SrIn$_{2}$ (P6$_{3}$/mmc) | r2SCAN meta-GGA | volume 29.8 Å³ per atom
La2NiOsO6 (R-3), (10-14) surface | r2SCAN meta-GGA | ionization potential 4.48 eV